DFT results

## Ba2AmRuO6 (space group Fm-3m)
r2SCAN results
volume: 14.9 Å³ per atom

## ZnNiTe (space group R3m)
r2SCAN+rVV10 results
electrons per atom (filled shells, Te 5p): 4.5
band centre from the Fermi level (filled shells, Te 5p): -3.12 eV

## Na2RhH2F8 (space group C2/m)
r2SCAN results
mean Bader charge (Na): 0.92 e
mean Bader charge (Rh): 2.03 e
mean Bader charge (H): 0.76 e
mean Bader charge (F): -0.67 e

## Ca7In3O2 (space group Cmmm)
r2SCAN results
density: 3.86 g/cm³

## BaHgSbH (space group P3m1)
r2SCAN+rVV10 results
electrons per atom (filled shells, Sb 5p): 4.6
band centre from the valence band top (filled shells, Sb 5p): -1.94 eV
electrons per atom (filled shells, H 1s): 1.5
band centre from the valence band top (filled shells, H 1s): -3.53 eV

## Lu(ClO4)3·3H2O (space group P-1)
r2SCAN+rVV10 results
electrons per atom (filled shells, Cl 3p): 1.4
band centre from the valence band top (filled shells, Cl 3p): -7.30 eV
electrons per atom (filled shells, O 2p): 4.7
band centre from the valence band top (filled shells, O 2p): -2.96 eV

## La5Sb3Br (space group P63/mcm)
r2SCAN+rVV10 results
unscreened plasma energy of free electrons: 2.36 eV
least unscreened plasma energy over polarisations: 1.71 eV
lowest plasmon: 9.96 eV
sunlight absorbed by an opaque piece: 57 %
daylight through a 10 nm film: 51 %
width of hyperbolic range: 0.00 eV

## MnTaVO6 (space group P-31c)
r2SCAN+U results
electron density of states mass: 12 m_e
effective density of conduction states at 300 K: 9.9e+20 per cm³
distance to the next conduction band of its spin: 0.05 eV
hole mass: 3.2 m_e
hole density of states mass: 9.6 m_e
effective density of valence states at 300 K: 7.5e+20 per cm³

## Mg6PdPt2 (space group P-3m1)
r2SCAN results
mean Bader charge (Mg): 1.51 e
mean Bader charge (Pd): -1.71 e
mean Bader charge (Pt): -3.69 e

## Ti4NiC2 (space group Cmcm)
r2SCAN results
resistivity times mean free path along worst axis: 58.0 ×10⁻¹⁶ Ω m²

## K2UO2Br4 (space group C2/m)
r2SCAN+rVV10 results
mean Bader charge (K): 0.87 e
mean Bader charge (U): 2.77 e
mean Bader charge (O): -0.92 e
mean Bader charge (Br): -0.67 e

## Ba2Pt7Al12 (space group P-6)
r2SCAN results
permittivity at 633 nm (ε1): -2.5
permittivity at 633 nm (ε2): 17

## ScPuSe2 (space group R-3m)
r2SCAN results
site moments (Sc): -0.10 μB
site moments (Pu): 5.18 μB

## Zn2MnPN4 (space group I-42m)
r2SCAN results
net magnetic moment: 0.00 μB per atom

## Li4Ni3Ti3Sn2O16 (space group P1)
r2SCAN+U results
nearest neighbours (Li–O): 1.78 Å
nearest neighbours (Ni–O): 1.85 Å
nearest neighbours (Ti–O): 1.92 Å
nearest neighbours (Sn–O): 2.02 Å

## WO2F2 (space group Cmcm)
r2SCAN+rVV10 results
hole density of states mass: 5.1 m_e
effective density of valence states at 300 K: 2.9e+20 per cm³
distance to the next valence band: 0.00 eV